Calculated properties

We ran r2SCAN on YAuO₂ (space group #166) and found that its highest polar longitudinal frequency is 673 cm-1.
When K₃FeO₃ (space group #12) is calculated with r²SCAN+U and HSE06, the highest polar longitudinal frequency is 672 cm-1.